Computed values

Calculations on the Mg-Hg-Ir-Cu compound MgHg₃Ir₂Cu₆ (R3m, No. 160) with DFT-PBEsol yield an isotropic aggregate VP of 4.011 km s⁻¹, a transverse acoustic velocity vT in polycrystalline form of 1.874 km s⁻¹ and a Debye temperature derived from elastic moduli of 256.2 K. Calculations on Ca2MgAsClI2 (Pm) with DFT-PBEsol (remark: doubtful) yield a hole eff. mass (directional harmonic avg.) of 1.006 m_0. Calculations on Mg3AsClI2 (Pm) with PET-OMAD-S+D3(BJ) (machine-learned potential) yield a bulk modulus K of 24 GPa. Calculations on Ba2SrAs2 (P-3m1) with DFT-r2SCAN yield an atomic volume of 36.6 Å^3/atom. Calculations on the strontium zirconium vanadium oxide SrZrV₂O₈ (P3̄m1, No. 164) with DFT-PBEsol yield a frequency of the lowest Γ-point optical mode (negative values denote imaginary frequencies) of -59.45 1/cm, an average ε∞ of 4.084, a static refractive index n(0) averaged over directions of 2.021 and a ne − no of -0.106. With MS1, we obtain for fluorite-type PtAl₂ (-2.4% strain applied along the [111] axis) an electronic density of states near the Fermi level (within about 0.2 eV) of 0.383 states/eV per atom, a ⟨vF⟩ of 10.10 10⁵ m/s, an energy relative to the unstrained structure of 4.245 meV/atom and an applied uniaxial stress (σ > 0 for tension) of -3.248 GPa. Calculations on BaSrCaFeO5 (Imm2) with optB86b-vdW (remark: doubtful) yield a magnetization M of 0.31 μB per atom. Calculations on C1 Hf1 Mo1 N2 Zr1 (Cmcm, No. 63) with DFT-HSE06 yield a formation energy per atom of -0.99 eV atom⁻¹. Calculations on AlB2-type ZrB₂ (P6/mmm, No. 191) with LDA+SOC yield an electronic density of states near the Fermi level (within about 0.4 eV) of 0.109 states/eV per atom. With DFT-r2SCAN, we obtain for Ca2 Hg1 S1 Se2 (Cmc2₁, No. 36) an effective mass of electrons of 0.42 m_0. Calculations on the Pd-Sn compound Pd₅Sn₇ (I4mm, No. 107) (-4.5% strain applied along the [100] axis) with DFT-r2SCAN yield a lattice constant c of 6.739 Å, a mass density of 9.045 g/cm³, a mean nearest-neighbour distance of 2.661 Å, a shortest Pd–neighbor distance in the first coordination shell of 2.560 Å, a longest Pd bond length in the first coordination shell of 3.240 Å and an average strain perpendicular to the loading direction of 1.781 %. Calculations on Be1 Cd4 S2 Se3 (Imm2, No. 44) with DFT-PBEsol yield an effective mass of electrons of 0.11 m_0.